Calculated properties

Formula  System  Theory  d_P-Ge (new bond, final state) [Å]  d_H-Ge (new bond, final state) [Å]
otherwise H-terminated Ge(110)  reaction PH2C(CH3)3(g) → PHC(CH3)3* + H* (dissociative adsorption) at two bonded surface atoms (bare Ge and bare Ge), 1.36 nm² cell  r2SCAN+rVV10  2.35  1.54